Calculated properties

r2SCAN meta-GGA predicts that B on Ni's site in amorphous Ni55W45 (mean over sites) (remark: a learned potential made the glass) has a net atomic charge of B from Bader analysis of -0.69 e, a volume of the Bader basin of B of 9.3 Å^3, an atomic magnetic moment of B of 0 Bohr magnetons and a nearest-neighbor distance of B of 2.13 Å.

r2SCAN meta-GGA gives a Ga atom (bonded to 4 O; 1.76 Å from the defect) at an O vacancy (charge +2; the missing O was bonded to 3 Ga; nearest metals Ga at 1.7 Å, Ga at 2.0 Å, Ga at 2.8 Å, Ga at 3.3 Å and Ga at 3.3 Å) in am-Ga2O3 (remark: such values missed their lab check; a learned potential made the glass; includes a lasting rearrangement of the glass; the sign means little, as η is near 1) a ⁷¹Ga quadrupole coupling C_Q (eQV_zz/h) of 15.1 MHz and a quadrupole asymmetry parameter η of 0.90.

r2SCAN+rVV10 gives one N2 molecule in Sc2O3 in non-crystalline form (at one cell's bottleneck, in a ring of 4 Sc and 4 O atoms, centred 0.56 Å from the nearest atom of the undisturbed glass, closest contact N to Sc 2.19 Å) (remark: a learned potential made the glass; bonds of the glass change; for the intact gas, which may also react with the glass; a lower path may be missing) a diffusion jump length λ of 2.5 Å, a Δr_max of the glass atoms (initial to final state of the jump) of 1.2 Å, a migration energy Em for that individual jump from its shallower side, computed with coarser settings of 0.23 eV and an energy barrier for that single jump from its lower-energy side at coarser settings of 0.82 eV.

G0W0@ωB97X-D3(BJ)//ωB97X-D3(BJ) predicts that gaseous Ir(C2H4)2 (name: bis(ethylene)iridium) (remark: not checked against measurements) has an ionisation energy of occupied level 13, counted from the highest, degenerate levels grouped of 16.0 eV, an ionisation energy of occupied level 14, counted from the highest, degenerate levels grouped of 19.5 eV, an ionisation energy of occupied level 15, counted from the highest, degenerate levels grouped of 24.2 eV and an ionisation energy of occupied level 16, counted from the highest, degenerate levels grouped of 24.5 eV.

r2SCAN meta-GGA predicts that the (F_i–F_i) defect complex in gallium(III) nitride (charge -2, Cs symmetry, atom: one of the defect's two F, with 3 Ga as neighbours) has a highest local vibrational mode (LVM) frequency with only this atom allowed to move of 503 cm^-1, an Einstein wavenumber along the intermediate principal axis (all other atoms fixed) of 368 cm^-1 and an Einstein wavenumber along the softest principal axis (all other atoms fixed) of 310 cm^-1.

ωB97M-V//ωB97X-D3(BJ) gives the gas-phase silylation MoOCl3 + Si2Cl6 → MoO(SiCl3)Cl2 + SiCl4 (remark: not checked against measurements) an enthalpy of reaction at 298 K of -40.1 kJ/mol, a Gibbs free energy change for the reaction at 100 °C and 1 bar of -34.8 kJ/mol, a Gibbs free energy change for the reaction at 200 °C and 1 bar of -33.7 kJ/mol, a Gibbs free energy change for the reaction at 300 °C and 1 bar of -32.6 kJ/mol and a Gibbs free energy change for the reaction at 400 °C and 1 bar of -31.5 kJ/mol.

r2SCAN ΔSCF on r2SCAN+rVV10 geometries predicts that a C atom (in a molecule with no bond to the surface; bonded to H, 2 C and Hf; one of 10 alike) of intact adsorbed HfCp2Cl2 on amorphous SiO2 with 4.1 OH groups/nm² (at a coverage of 0.69/nm²) (remark: not checked against measurements; one small patch, and a learned potential made the glass; the surface is metastable, as it has a lower form) has a core-level C 1s binding-energy shift (relative to C bonded to H, 2 C and Hf in gaseous HfCp2Cl2) of -0.47 eV and an initial-state part of the C 1s shift (relative to C bonded to H, 2 C and Hf in gaseous HfCp2Cl2) of 0.14 eV.

HSE06 on r2SCAN geometries predicts that substitutional Si on the P site at the In-core undissociated 60° dislocation in indium(III) phosphide in F-43m (Burgers vector 1/2⟨110⟩, line along ⟨110⟩, glide plane (111), core structure: glide set, with a 5/7 ring and a single period, one defect per 16.7 Å of line) (remark: the same calculation in r2SCAN missed its lab check in Si; includes the potential of a charged line, which depends on the cell) has a dislocation binding energy of the defect with charge -1, positive if attractive of 0.73 eV.